Simulation summary

Q: What does HSE06 give for Tl₂CSe₂S [No. 9] (remark: doubtful: it includes the strain energy of another functional's geometry)?
A: The enthalpy of mixing ΔH_mix from the C2/c end members Tl₂CS₃ and Tl₂CSe₃ is -4.443 meV/atom.